Simulation summary

PBEsol predicts that Si₂GeO₆ [C2] has a mean electron effective mass of 0.52 m_e.
SCAN gives La2ScAlO6 [R-3] (-0.8% biaxial strain in the (0001) plane) a mean electron effective mass of 1.58 m_e.
r2SCAN predicts that luzonite Ga₃AlAs₄ has a mean electron effective mass of 0.08 m_e.
PBE+D3 predicts that In₂GaP₃ (indium gallium phosphide) [Imm2] (+1.5% uniaxial strain along [100], other dimensions held) has a mean electron effective mass of 0.05 m_e.
PBEsol predicts that tetragonal LiH₂N has a mean electron effective mass of 0.55 m_e.
PBEsol gives In₃AlGaP₅ (indium aluminum gallium phosphide) [Cm] a mean electron effective mass of 0.10 m_e.
GLLB-SC gives ScAl₅N₆ (scandium aluminum nitride) [R3] (+3% biaxial strain in the (11-20) plane) a mean electron effective mass of 0.33 m_e.
revPBE+D3(BJ) gives ZnPb₃O₄ (zinc lead oxide) [P4mm] (+0.5% uniaxial strain along [100]) a mean electron effective mass of 0.38 m_e.
PBE gives strontium metaniobate (SrNb₂O₆) [P4/mmm] (+2.25% biaxial strain in the (001) plane) (remark: doubtful) a mean electron effective mass of 0.42 m_e.
PBEsol gives BaPbTiSnO₆ [P4/nmm] (remark: doubtful) a mean electron effective mass of 0.45 m_e.
r2SCAN gives CuAlPt₂F₁₂ (copper aluminum platinum fluoride) [P1̄] (remark: doubtful) a mean electron effective mass of 2.54 m_e.
PBE gives 4H-carborundum [P6₃mc] a mean electron effective mass of 0.36 m_e. When it is measured, the electron mass is 0.36 m_e (4H, conductivity).
PBE gives MgZn5O6 [Cm] (-3.6% biaxial strain in the (001) plane) a mean electron effective mass of 0.18 m_e.
r2SCAN gives Ba₂PbSn₃O₉ (barium lead tin oxide) [P4/mmm] (at 2.5 GPa) a mean electron effective mass of 0.24 m_e.
PBE gives Sc₈InGaN₁₀ (scandium indium gallium nitride) [P1̄] a mean electron effective mass of 0.35 m_e.
PBE gives CdPbSeTe [Pmm2] (on the lattice of CdHgSeTe) (remark: doubtful: the gap is so narrow that the bands may be inverted) a mean electron effective mass of 0.26 m_e.